{"compound": "the gas-phase dissociative electron attachment e⁻ + 4-FC6H4NH2 → C6H4F (SMILES Fc1cc[c]cc1) + NH2⁻", "system": "parent molecule: 4-fluoroaniline", "method": "r2SCAN-D4//ωB97X-D3(BJ)", "remark": "not checked against measurements", "thermochemical threshold Eth(0 K) [eV]": 3.62}
{"compound": "N2 adsorbed on fluorinated α-Al2O3(0001), with 15.3 bridging F per nm²", "system": "coverage 0.73 per nm², intact", "method": "HSE06-D3//r2SCAN+rVV10", "remark": "not checked against measurements", "ΔE_ads (negative means binding) [eV]": -0.13}
{"compound": "amorphous HfO₂ film surface with an areal OH density of 6.7/nm²", "system": "reaction [C2H5S]* + HfCp(NMe2)3 → NMe2* + [C2H5S]Hf(C5H5)(NMe2)2 (HfCp(NMe2)3 = (cyclopentadienyl)tris(dimethylamido)hafnium) at a full inhibitor layer of ethanethiol (bound by EtSH + OH* → C2H5S* + H2O; 3.3 per nm²), less one molecule per cell,, 1.19 nm² supercell", "method": "HSE06-D3(BJ)//r2SCAN+rVV10", "remark": "not checked against measurements; one patch of a glass that a learned potential made", "energy change of reaction from isolated reactants to adsorbed products [eV]": -1.10}
{"compound": "[Ga(NH₃)(OH)(H₂O)₄]2+ in water", "system": "singlet with an octahedral ligand arrangement", "method": "ωB97M-V/SMD//B3LYP-D4 with no outer waters", "Wiberg bond index between Ga and coordinated ammonia": 0.46, "Wiberg index W_Ga–OH": 0.68, "lowest Wiberg index between gallium and an aqua ligand": 0.34, "maximum Ga–OH₂ Wiberg bond index": 0.35}